DFT results

trigonal Al2MoTi3 (P-3m1, No. 164) was studied in PBEsol, where its density of states within about 0.2 eV of the Fermi level equals 0.448 states/eV per atom.

a (11-20)-oriented rhombohedral AlGa2Ni4Y surface (R-3m, No. 166) (6.0 Å film) was studied in r2SCAN, where its density of states within about 0.2 eV of the Fermi level equals 0.593 states/eV per atom.

a (100)-oriented tetragonal SnNi2LaP surface (P4/nmm, No. 129) (4.3 Å film) was studied in vdW-DF-cx (remark: doubtful), where its density of states within about 0.2 eV of the Fermi level equals 0.807 states/eV per atom.

a (10-11)-oriented rhombohedral Ag6Pd7 surface (R-3m, No. 166) (13.3 Å film) was studied in HSE12s, where its density of states within about 0.2 eV of the Fermi level equals 0.399 states/eV per atom.

A (110) film of InNiPdY (about 9 Å thick) was studied in PBEsol, where its density of states within about 0.2 eV of the Fermi level equals 0.622 states/eV per atom.

Within N12, a (010)-oriented orthorhombic Co6NbTi5 surface (Immm, No. 71) (9.7 Å film) is found to have a density of states within about 0.2 eV of the Fermi level of 0.953 states/eV per atom.

Within HISS, the (10-10) surface of Y2FeCo3 (P63/mmc) (4.4 Å film) (remark: doubtful: the cells may be in different spin or electronic states, so their differences needn't come from the stated change) is found to have a density of states within about 0.2 eV of the Fermi level of 0.259 states/eV per atom, a spin polarisation near the Fermi level of 4.08 % and a largest spin moment on one atom of 3.119 μB.

Within PBEsol, a (110) film of HfPtNiIn (about 9 Å thick, with Cd for the outermost In) is found to have a density of states within about 0.2 eV of the Fermi level of 0.567 states/eV per atom.

Within HSE06, a (100)-oriented monoclinic Ni5CoRh4 surface (C2/m, No. 12) (19.1 Å film) (remark: doubtful: the run may have ended in a false, metastable or unconverged electronic or spin state) is found to have a density of states within about 0.2 eV of the Fermi level of 0.319 states/eV per atom and a spin polarisation near the Fermi level of -27.06 %.

Within WC, a (100)-oriented tetragonal In3MgSr surface (I-4m2, No. 119) (4.7 Å film) (remark: doubtful) is found to have a density of states within about 0.2 eV of the Fermi level of 0.370 states/eV per atom.

a (100)-oriented tetragonal InSrN surface (P4/nmm, No. 129) (9.6 Å film) was studied in r2SCAN (remark: doubtful), where its density of states within about 0.2 eV of the Fermi level equals 0.251 states/eV per atom.

Within r2SCAN, the (110) surface of TiNbO4 (I41md) (4.7 Å film) is found to have a density of states within about 0.2 eV of the Fermi level of 0.501 states/eV per atom.

a (100)-oriented tetragonal Pd2NpGe2 surface (I4/mmm, No. 139) (8.2 Å film) was studied in HSE06 (remark: doubtful), where its density of states within about 0.2 eV of the Fermi level equals 0.536 states/eV per atom.

a (110)-oriented cubic NiIrY2 surface (Fm-3m, No. 225) (11.9 Å film) was studied in r2SCAN, where its density of states within about 0.2 eV of the Fermi level equals 0.532 states/eV per atom.

The (001) surface of Ba2SnBi2 (Immm) (5.1 Å film) was studied in r²SCAN+SOC, where its density of states within about 0.2 eV of the Fermi level equals 0.959 states/eV per atom.

Within optB86b-vdW, monoclinic SnIrSe4 (C2/m, No. 12) is found to have a density of states within about 0.2 eV of the Fermi level of 0.649 states/eV per atom.

Within optB88-vdW, tetragonal CoTa8 (I4/mmm, No. 139) is found to have a density of states within about 0.2 eV of the Fermi level of 0.929 states/eV per atom.

Within r2SCAN, a (11-20)-oriented rhombohedral GaTi2N surface (R3m, No. 160) (5.9 Å film) is found to have a density of states within about 0.2 eV of the Fermi level of 0.656 states/eV per atom.

Within r2SCAN, the (10-10) surface of NiPo (P63/mmc) (10.8 Å film) is found to have a density of states within about 0.2 eV of the Fermi level of 0.575 states/eV per atom.

hexagonal AuAgBa2As2 (P-6m2, No. 187) was studied in PBEsol, where its density of states within about 0.2 eV of the Fermi level equals 0.059 states/eV per atom, its shear modulus (Hill average) equals 33.66 GPa, its Young's modulus (Hill average) equals 84.19 GPa, its elastic constant C11 equals 124.5 GPa, its elastic constant C12 equals 44.22 GPa and its elastic constant C13 equals 30.02 GPa.

a (10-10)-oriented hexagonal Ga3PdRh2Sc3 surface (P-62m, No. 189) (12.4 Å film) was studied in r²SCAN+SOC (remark: doubtful), where its density of states within about 0.2 eV of the Fermi level equals 0.695 states/eV per atom.

Within HSEsol, a (110) film of Cu2RhMg3 (about 9 Å thick, with In for the outermost Mg) (remark: doubtful) is found to have a density of states within about 0.2 eV of the Fermi level of 0.292 states/eV per atom.

orthorhombic MoTaSi (Ima2, No. 46) was studied in r²SCAN+SOC, where its density of states within about 0.2 eV of the Fermi level equals 0.682 states/eV per atom.

A (001) film of SrCuSn2 (about 9 Å thick) was studied in HSE06, where its density of states within about 0.2 eV of the Fermi level equals 0.368 states/eV per atom.

a (11-20)-oriented hexagonal Pd2YSb surface (P63/mmc, No. 194) (11.3 Å film) was studied in r²SCAN+SOC, where its density of states within about 0.2 eV of the Fermi level equals 0.548 states/eV per atom.

Within PBEsol, a (100) film of CuAu5 (about 10 Å thick, with Li for the outermost Au) (remark: doubtful) is found to have a density of states within about 0.2 eV of the Fermi level of 0.290 states/eV per atom.

Within PBEsol, orthorhombic Sn4Ru (Ccce, No. 68) is found to have a density of states within about 0.2 eV of the Fermi level of 0.591 states/eV per atom.

tetragonal NbTi2Sb (P4/mmm, No. 123) was studied in r²SCAN+SOC, where its density of states within about 0.2 eV of the Fermi level equals 0.749 states/eV per atom and its mean Fermi velocity equals 3.289 10⁵ m/s.

a (110)-oriented cubic AuPtScMg surface (F-43m, No. 216) (9.2 Å film) was studied in PBEsol, where its density of states within about 0.2 eV of the Fermi level equals 0.646 states/eV per atom.

The (100) surface of Pt4Ni5 (I4/mmm) (11.7 Å film) was studied in HSEsol (remark: doubtful: the cells may be in different spin or electronic states, so their differences needn't come from the stated change), where its density of states within about 0.2 eV of the Fermi level equals 0.289 states/eV per atom, its spin polarisation near the Fermi level equals -9.89 % and its largest spin moment on one atom equals 1.288 μB.

Within rev-vdW-DF2, a sheet of Pd2Te2SeS (P3m1) (1 layer) is found to have a density of states within about 0.2 eV of the Fermi level of 0.413 states/eV per atom.

cubic CoSnGe (F-43m, No. 216) was studied in LDA, where its density of states within about 0.2 eV of the Fermi level equals 0.539 states/eV per atom and its mean Fermi velocity equals 5.540 10⁵ m/s.